Calculated properties

compound, space group, case, theory, formation energy [eV per atom], lab value
hexagonal Mn3Ga, -, -, DFT-r2SCAN, -0.15, -
hexagonal AgF, "P6_3/mmc, no. 194", -, DFT-r2SCAN, -1.16, "AgF (rock salt (B1), Fm-3m): formation enthalpy -204.6 kJ/mol (298.15 K)"
orthorhombic Co4Ni3Rh9Al8, "Pmma, no. 51", -, DFT-r2SCAN, -0.76, -
Ni2GeTe5, R-3m, -, r2SCAN+rVV10, -0.19, -
triclinic Mg4Co8Si16O39ClF9, "P1, no. 1", -, r2SCAN+U+rVV10, -2.79, -
trigonal SrZn2N2, "P-3m1, no. 164", -, DFT-r2SCAN, -0.43, -
orthorhombic NaAlTe2, "Pmc2_1, no. 26", -, DFT-r2SCAN, -0.80, -
monoclinic BaNi2TiO6, "Cm, no. 8", -, r2SCAN+U, -2.17, -
trigonal Sc2Zr4O8Se2S, "P3m1, no. 156", -, r2SCAN+rVV10, -3.22, -
orthorhombic Pa2CrSi2, "Cmmm, no. 65", -, DFT-r2SCAN, -0.21, -
hexagonal MgMnB4, "P6/mmm, no. 191", -, DFT-r2SCAN, -0.25, -
tetragonal MnBi, "P4/nmm, no. 129", -, r2SCAN+rVV10, 0.23, MnBi (P63/mmc): formation enthalpy -4.7 kcal/mol (298 K)
tetragonal Sr2Mo2O5, "I4/mmm, no. 139", -, DFT-r2SCAN, -2.47, -
chalcopyrite LiInS2, "I-42d, no. 122", -, r2SCAN+rVV10, -1.12, -
NbInSn, P4/mbm, -, DFT-r2SCAN, -0.04, -
hexagonal Er2LuC2, "P6_3/mmc, no. 194", -, DFT-r2SCAN, -0.49, -
monoclinic VRu2B, "P2_1/m, no. 11", -, DFT-r2SCAN, -0.41, -
rhombohedral Ba7Gd3Y3PtTe12, "R3, no. 146", -, DFT-r2SCAN, -1.79, -
InGaV2O6, C2/m, -, r2SCAN+U, -2.29, -
orthorhombic Cu2Co2O3, "Amm2, no. 38", -, r2SCAN+U, -0.81, -
CoBr2, P42/nmc, -, r2SCAN+U, -0.68, "CoBr2 (C6, P-3m1): formation enthalpy -232.1 kJ/mol (298 K)"
orthorhombic CrFeB2, "Pmc2_1, no. 26", -, DFT-PBEsol, -0.47, -
orthorhombic Ti3SiC, "Pnma, no. 62", without spin polarization, DFT-r2SCAN, -0.88, -
rhombohedral La3MoO6, "R-3, no. 148", -, DFT-r2SCAN, -3.19, -